Simulation summary

[r2SCAN] an O vacancy with added 2 H near the interface of amorphous Al2O3 on amorphous InGa3Zn2O8, 0.4 Å into the amorphous Al2O3 from interface 2 (remark: one site in one model; one charge is only metastable; the passivant doesn't stay bonded at the defect; includes a wider rearrangement of the stack; an unsure charge correction; the same calculation in HSE06 missed its lab check): +4/+2 trap level above the valence band edge of amorphous InGa3Zn2O8 = 1.81 eV
[HSE06] nitrogen on the oxygen site with added hydrogen near the interface of a-HfO2 on a-InGa3Zn2O8, 6.4 angstroms inside the InGa3Zn2O8 (amorphous) from interface 1 (remark: one site in one model; a metastable level; the passivant doesn't stay bonded at the defect; includes a wider rearrangement of the stack; its depth differs with its charge; this method missed its lab check): +2/+1 trap level above the valence band edge of amorphous InGa3Zn2O8 = 1.49 eV